First-principles data

When the point defect Cr_Si in beta-SiC (3C polytype, charge 0, spin 1, about Td symmetry, nucleus: Cr with 4 C at 1.95 Å, part of the defect and with the most spin) is calculated with PBEsol on HSE06 geometries (remark: transition-metal guests' couplings missed their lab check; the orbital term is left out, and may be large), the ⁵³Cr isotropic hyperfine parameter a is 17.5 MHz and the b(⁵³Cr) (hyperfine convention A∥ = a_iso + 2b) is 0.00 MHz.
When the Au_Si–Cr_i complex in diamond cubic Si [Fd-3m] (charge +1, spin 1, about C3v symmetry, nucleus: Cr with 9 Si at 2.49 to 2.77 Å and 1 Au at 2.59 Å, part of the defect and with the most spin) is calculated with DFT-HSE06 (remark: transition-metal guests' couplings missed their lab check; may be spin-contaminated; the orbital term is left out, and may be large), the ⁵³Cr isotropic hyperfine parameter a is 44.5 MHz and the b(⁵³Cr) (hyperfine convention A∥ = a_iso + 2b) is 2.65 MHz.